Calculated properties

## AgVF4 (C2/c)
PBE+U results
E_form: -2.6 eV per atom

## ZrSi₂C₂Sn (Imm2)
PBEsol results
remark: doubtful: it includes the strain energy of another functional's geometry
E_form: 0.1 eV per atom

## Cd₂ZnTe₃ (Imm2)
r2SCAN results
E_form: -0.6 eV per atom

## AlGa₂N₃ (Cc)
PBEsol results
E_form: -0.9 eV per atom

## ZrMoN₂ (P3̄m1)
r2SCAN results
E_form: -0.9 eV per atom

## In₅AlAs₆ (Cm)
LAK results
remark: doubtful: it includes the strain energy of another functional's geometry
E_form: -0.5 eV per atom

## 8H-silicon carbide
PET-MAD-S 1.6 (machine-learned potential) results
E_form: -0.3 eV per atom
observed: SiC (phase not stated): formation enthalpy = -65.3 kJ/mol (298 K)

## Na₂NbSbO₆ (R3̄)
AM05 results
remark: doubtful: it includes the strain energy of another functional's geometry
E_form: -2.0 eV per atom